Relaxed structures from a DFT study of S on P's site next to a vacancy of P in InP (F-43m)

They can include metastable forms, forms that only their symmetry keeps from distorting, and reference structures, such as a clean host or a free molecule. Many lattices were held, and may come from another functional. Learned potentials proposed many of the starting structures, and made any amorphous part.

A supercell with the defect (108 In, 106 P and 1 S atoms, charge +1, net moment 1 μB), relaxed in HSE06:
215
Lattice="0 0 17.7201 0 17.7203 0 -17.7203 0 0" pbc="T T T"
In -5.903 5.925 0.001
In 0 5.925 0
In -8.853 8.871 0.004
In -2.935 8.887 0.012
In -11.82 11.812 0.004
In -5.883 11.831 0.01
In -14.809 14.739 0.049
In -8.853 14.764 -0.001
In -17.692 11.926 0.127
P -4.455 1.485 1.443
P -16.298 1.482 1.464
P -10.328 1.48 1.475
P -13.297 4.428 1.475
P -7.385 4.441 1.468
P -1.482 4.445 1.464
P -16.245 7.395 1.477
P -10.34 7.393 1.473
P -4.419 7.403 1.474
P -13.304 10.344 1.477
P -7.367 10.346 1.476
P -1.452 10.361 1.497
P -10.325 13.283 1.468
P -4.398 13.317 1.498
P -13.251 16.207 1.469
P -7.384 16.246 1.473
S -1.449 16.25 1.52
P -16.305 13.485 1.688
In -14.553 0.206 2.736
In -3.006 0.032 2.934
In -11.789 2.978 2.944
In -14.767 5.921 2.949
In -8.852 5.925 2.949
In -14.778 11.841 2.943
In -8.85 0.004 2.951
In -5.917 2.963 2.951
In -0.023 2.994 2.964
In -2.953 5.924 2.953
In -17.706 8.872 2.97
In -11.819 8.868 2.955
In -5.877 8.888 2.96
In -8.853 11.809 2.955
In -2.87 11.88 2.976
In -11.769 14.739 2.985
In -5.911 14.775 2.96
In -17.248 15.074 3.668
P -7.378 1.474 4.429
P -1.498 1.476 4.382
P -16.248 4.443 4.425
P -10.325 4.439 4.435
P -4.43 4.434 4.419
P -13.291 7.387 4.432
P -7.364 7.396 4.424
P -1.473 7.393 4.431
P -10.317 10.319 4.427
P -16.239 10.352 4.441
P -4.385 10.379 4.425
P -13.237 13.24 4.424
P -7.378 13.286 4.431
P -10.31 16.242 4.433
P -4.404 16.23 4.427
P -13.271 1.484 4.463
P -1.379 13.385 4.45
In -0.04 17.548 5.684
In -14.849 14.686 5.784
In -14.812 2.946 5.912
In -8.861 2.942 5.909
In -2.966 2.955 5.903
In -11.824 5.902 5.91
In -5.909 5.905 5.908
In -0.005 5.917 5.911
In -8.853 8.846 5.911
In -14.768 8.865 5.908
In -2.956 8.863 5.908
In -11.78 11.78 5.928
In -5.906 11.803 5.911
In -0.016 11.802 5.933
In -2.946 14.734 5.934
In -8.846 14.756 5.917
In -11.808 17.667 5.92
In -5.894 17.714 5.897
P -16.297 1.348 7.243
P -13.366 16.191 7.3
P -10.349 1.461 7.377
P -4.427 1.47 7.38
P -13.308 4.409 7.376
P -7.388 4.423 7.383
P -1.471 4.417 7.372
P -16.243 7.384 7.387
P -10.339 7.374 7.386
P -4.428 7.381 7.384
P -13.283 10.323 7.394
P -7.384 10.328 7.389
P -1.484 10.321 7.401
P -16.243 13.261 7.405
P -10.326 13.285 7.391
P -4.443 13.278 7.398
P -7.374 16.246 7.382
P -1.457 16.228 7.369
In -2.938 -0.001 8.846
In -17.716 2.884 8.788
In -11.847 14.759 8.824
In -14.791 17.693 8.803
In -11.826 2.94 8.855
In -5.908 2.949 8.858
In -14.773 5.896 8.86
In -8.863 5.9 8.861
In -2.947 5.902 8.857
In -11.811 8.849 8.869
In -17.718 8.852 8.869
In -5.905 8.855 8.865
In -14.755 11.796 8.877
In -8.854 11.808 8.872
In -2.957 11.806 8.869
In -17.712 14.753 8.862
In -5.91 14.765 8.868
In -8.865 17.712 8.855
P -13.32 1.449 10.299
P -7.39 1.471 10.329
P -1.467 1.469 10.324
P -16.262 4.388 10.296
P -10.345 4.419 10.327
P -4.431 4.429 10.329
P -13.298 7.375 10.339
P -7.388 7.381 10.335
P -1.475 7.377 10.343
P -16.245 10.326 10.347
P -10.337 10.332 10.343
P -4.431 10.33 10.346
P -13.287 13.288 10.339
P -7.385 13.29 10.347
P -1.475 13.285 10.336
P -16.243 16.241 10.327
P -10.36 16.234 10.311
P -4.419 16.246 10.325
In -5.907 -0.002 11.801
In -14.776 2.938 11.791
In -8.865 2.95 11.808
In -2.947 2.956 11.799
In -17.713 5.89 11.803
In -11.815 5.9 11.811
In -5.906 5.909 11.811
In -14.768 8.853 11.826
In -8.859 8.858 11.817
In -2.946 8.863 11.824
In -17.718 11.813 11.815
In -11.813 11.812 11.822
In -5.903 11.813 11.825
In -14.771 14.765 11.809
In -8.879 14.766 11.807
In -2.95 14.765 11.807
In -17.716 17.715 11.803
In -11.832 17.712 11.792
P -16.248 1.469 13.289
P -10.353 1.469 13.272
P -4.432 1.481 13.275
P -13.305 4.419 13.277
P -7.391 4.432 13.283
P -1.475 4.428 13.29
P -16.26 7.391 13.303
P -10.34 7.383 13.29
P -4.431 7.389 13.293
P -13.298 10.339 13.303
P -7.385 10.336 13.297
P -1.471 10.348 13.306
P -16.244 13.291 13.294
P -10.342 13.293 13.304
P -4.417 13.294 13.3
P -13.299 16.244 13.293
P -7.388 16.244 13.28
P -1.474 16.247 13.284
In -8.868 0.003 14.748
In -2.96 0.005 14.743
In -11.818 2.954 14.755
In -5.907 2.961 14.756
In 0.001 2.95 14.76
In -14.769 5.91 14.757
In -8.86 5.911 14.765
In -2.946 5.92 14.766
In -17.71 8.899 14.799
In -11.813 8.862 14.769
In -5.901 8.869 14.773
In -14.773 11.818 14.784
In -8.857 11.815 14.773
In -2.938 11.831 14.791
In -11.83 14.766 14.777
In -5.907 14.77 14.762
In 0 14.771 14.757
In -14.774 17.718 14.769
P -13.294 1.471 16.247
P -7.398 1.485 16.226
P -1.497 1.48 16.242
P -16.257 4.437 16.24
P -10.345 4.433 16.238
P -4.435 4.444 16.237
P -13.302 7.39 16.243
P -7.385 7.392 16.244
P -1.472 7.402 16.249
P -10.337 10.34 16.249
P -7.372 13.293 16.249
P -10.329 16.238 16.238
P -4.429 16.267 16.243
P -4.419 10.347 16.253
P -16.265 10.405 16.308
P -13.31 13.303 16.272
P -1.451 13.32 16.282
P -16.248 16.232 16.261
In -11.783 0.011 17.698
In -5.936 0.006 17.701
In -14.766 2.974 17.694
In -8.861 2.966 17.71
In -2.966 2.974 17.714
In -11.817 5.916 17.714
In -14.775 8.875 17.717
In -2.969 14.781 17.707
In -0.021 17.717 17.676
